At the DFT (PBEsol) level, the (010) orthorhombic TiVO4 surface (space group Cmmm, no. 65) (t_film = 9.8 Å) shows a work function of 5.27 eV.